Calculated properties

HSE06 gives a KPO₂F₂(001) slab (Pnma) (2 F termination above K, from the bulk band edges) an IP of 8.4 eV.